First-principles data

DFT-r2SCAN predicts that a N-on-Si antisite defect (NSi) in beta-silicon nitride (charge state -1) (remark: such values missed their lab check) has an initial-state N 1s core-level binding energy shift relative to the pristine crystal for an atom 3.2 Å from the defect center of -0.27 eV and an initial-state N 1s core-level binding energy shift relative to the pristine crystal for an atom 3.6 Å from the defect center of -0.86 eV. DFT-r2SCAN gives a Si dopant on an Al site (SiAl) in aluminum nitride (charge state +1) (remark: such values missed their lab check) an initial-state ΔE_B(N 1s), defective minus perfect crystal, for a single atom 1.8 Å from the defect centre (lower signed value of 2 site types there) of 1.21 eV, an initial-state N 1s core-level binding energy shift relative to the pristine crystal, averaged over 3 atoms at 1.8 Å from the defect center (higher value of 2 inequivalent site types at that distance) of 1.27 eV and an initial-state N 1s core-level binding energy shift relative to the pristine crystal for an atom 3.1 Å from the defect center of 0.42 eV.